{"formula": "0.25 ML O(fcc)/Ir(111)-(2×2)", "case": "surface Ir atom (bonded to 9 Ir, and to F of the adsorbate; 1.2 Å below the adsorbate-free surface's top heavy atom) beside reacted hexafluorobutadiene (split into F (on Ir) and C4F5 (on Ir and O)), surface coverage 0.98 nm⁻²", "xc": "r²SCAN+rVV10", "remark": "other products may be lower", "shortest bond length Ir-Ir [Å]": 2.67, "longest bond length Ir-Ir [Å]": 2.75, "bond length Ir-F (to the adsorbate) [Å]": 1.96}